| Formula | System | Method | Remark | Result |
|---|---|---|---|---|
| a-InGaZnO4 obtained at a quenching rate of 3 K ps⁻¹ | O atom (bonded to 2 In and 1 Ga; 3.80 Å from the defect) at interstitial H (charge +1; as a hydroxyl; nearest metals Ga at 2.3 Å, Zn at 2.4 Å, Zn at 2.5 Å, Ga at 2.6 Å and Zn at 3.2 Å) | r2SCAN | not checked against measurements; a learned potential made the glass; without the cell's charged background, about 0.2 eV higher per unit of positive charge; with the core hole its sign may differ | O 1s binding energy shift without final-state effects, relative to the O average in the defect-free film -0.41 eV; initial-state O 1s core-level binding energy shift relative to the same atom in the defect-free structure -0.04 eV |
| amorphous SiO2 with 4.1 OH per nm² | Mo atom (in Cl2MoO; bonded to O and 2 Cl, and to 2 O of the surface) of the adsorbed product of the step O-H* + O-MoOCl3* → (O)2MoOCl2* + HCl (earlier: MoOCl4 binds at O-H and loses Cl as HCl), coverage 0.69 per nm² | HSE06 ΔSCF on r2SCAN+rVV10 geometries | its lab check passed, but had no case like this; one small patch, and a learned potential made the glass; the surface is metastable, as it has a lower form; its calibration, in a metal, may not carry over; the product may have lower forms; less sure, as electrons probably drifted into a level that the hole pulls down; functionals disagree widely; less sure for a transition metal in a compound | Mo 3d5/2 core-level binding energy (CLBE, from the surface's pre-adsorption vacuum level, aligned to one measured peak) 240.26 eV |